Calculated properties

At the HSE06 level, Ca_La in La₄Si₃ in I-43d (Ca doping level: 12.5%) shows a density of states N(E) averaged over approximately E_F ± 0.4 eV of 0.546 states/eV per atom.
According to HSE12s, Sn_Al in Al₂CuRh₃ in P4/mmm (on 1 of 8 sublattice sites) has a density of states N(E) averaged over approximately E_F ± 0.4 eV of 0.300 states/eV per atom.
At the HISS level, SnAg₅Pd₆ in P2/m shows a density of states N(E) averaged over approximately E_F ± 0.4 eV of 0.192 states/eV per atom.
At the r2SCAN-L level, Ti_V in TaWVC₃ in P3m1 (on 1 of 4 sublattice sites) shows a density of states N(E) averaged over approximately E_F ± 0.4 eV of 0.448 states/eV per atom.
At the PBEsol level, Ni_Pt in Cu3Au-type Pt₃Mn (on 1 of 24 sublattice sites) shows a density of states N(E) averaged over approximately E_F ± 0.4 eV of 0.887 states/eV per atom, an electron spin polarization in an energy window around E_F of 36.84 %, a total spin magnetic moment of the cell of 34 μ_B and a largest atomic spin magnetic moment of 3.762 μ_B.
According to PBEsol, AlSc₂ in P6₃/mmc has a density of states N(E) averaged over approximately E_F ± 0.4 eV of 1.133 states/eV per atom.
According to PBEsol, Pt substituting for Ni (site 2 of 5) in Co3Ni5Cu2 in P3m1 (6.67% Pt) has a density of states N(E) averaged over approximately E_F ± 0.4 eV of 1.077 states/eV per atom, an electron spin polarization in an energy window around E_F of -63.50 %, a total spin magnetic moment of the cell of 24.11 μ_B and a largest atomic spin magnetic moment of 1.748 μ_B.
According to MS0, Hf₂TaS₄Se₂ in Cm has a density of states N(E) averaged over approximately E_F ± 0.4 eV of 0.436 states/eV per atom.
According to rev-vdW-DF2, Zn_Al in AlCuRhTi in F-43m (on 1 of 8 sublattice sites) has a density of states N(E) averaged over approximately E_F ± 0.4 eV of 0.720 states/eV per atom.
At the HSE06 level, Ba_Ag (q = 0) (site 2 of 3) in BiSn₃Ag₄Ba₂ in P-4m2 (30 atoms/cell) shows a density of states N(E) averaged over approximately E_F ± 0.4 eV of 0.395 states/eV per atom.
At the HSE06 level, Pb_Sn (next to 4 Sn and 2 Te) in Sn₃Te in P4/mmm (on 1 of 24 sublattice sites) shows a density of states N(E) averaged over approximately E_F ± 0.4 eV of 0.372 states/eV per atom.
According to HSE06, Nb_Al in A15 AlV₃ (Nb doping level: 12.5%) has a density of states N(E) averaged over approximately E_F ± 0.4 eV of 0.966 states/eV per atom.
At the r2SCAN level, Hᵢ (q = 0) in Zn₄Y₃Sr in P4/mmm (32 atoms/cell) shows a density of states N(E) averaged over approximately E_F ± 0.4 eV of 0.671 states/eV per atom.
According to optB88-vdW, Al_Ge in Ga₃PdCa₃Ge₂ in P31m (on 1 of 6 sublattice sites) has a density of states N(E) averaged over approximately E_F ± 0.4 eV of 0.390 states/eV per atom.
According to PBEsol, B_P in Zr₂ScP in Cmcm (on 1 of 6 sublattice sites) has a density of states N(E) averaged over approximately E_F ± 0.4 eV of 0.874 states/eV per atom.
At the N12 level, Sb_Fe in FeB in Cmcm (on 1 of 12 sublattice sites) shows a density of states N(E) averaged over approximately E_F ± 0.4 eV of 0.796 states/eV per atom, an electron spin polarization in an energy window around E_F of -42.97 %, a total spin magnetic moment of the cell of 12.62 μ_B and a largest atomic spin magnetic moment of 1.410 μ_B.